{"formula": "ordered Ba0.25Sr0.75F2", "sg": "Pm-3m, cubic", "xc": "GGA-PBE", "heat of formation [eV atom⁻¹]": -3.91}